DFT results

## Cu2O(100) with 5.6 bridging OH per nm² (a model of copper's native oxide), tricarbonyl(trimethylenemethane)ruthenium adsorbed on a full inhibitor layer of acetic acid (bound by AcOH + OH* → C2H3O2* + H2O; 5.6 per nm²), less one molecule per cell,, 1.43 nm² cell, gas at 10 Pa
transition-state theory on rev-vdW-DF2//r2SCAN+rVV10 results
remark: not checked against measurements; with estimated vibrations
log₁₀ of the equilibrium fractional surface coverage of the undissociated molecule at 250 °C, reactions excluded: -9.0

## Si at the Σ3 [1-10] symmetric tilt grain boundary with (111) boundary plane in bcc Mo, 1.45 at/nm² of solute
RPBE results
remark: the same calculation in r2SCAN missed its lab check
min. E_seg, E(most stable segregation site) − E(most stable site in bulk Mo): -0.86 eV